According to RPBE//r2SCAN+rVV10, the etch step (*O)SiF3 + HF(g) + MeOH(g) → *OH + CH3OH(g) + SiF4(g) (HF breaking the last Si-O back bond, with MeOH as the proton's relay; once the site has reacted with 2 HF) on amorphous SiO2 surface with a coverage of 4.1 OH/nm² (reacting Si initially has nearest neighbors F at 1.56, 1.57 and 1.57 Å and O at 1.60 Å and loses its bond to the one at 1.60 Å, 1.45 nm² cell) (remark: r2SCAN+rVV10 missed its lab check on barriers; a higher saddle may lie on the way; a lower path may exist; one patch of a glass that a learned potential made; one site of one small amorphous model; the saddle covers only a later part of the step; the saddle covers only part of the step; the surface is metastable, as it has a lower form) has a reverse barrier (from an intermediate) of 0.49 eV.